Simulation summary

rhombohedral K4MgCl6 (R-3c, rhombohedral) was studied in hybrid DFT (HSE06), where its calculated minimum direct energy gap equals 6.53 eV.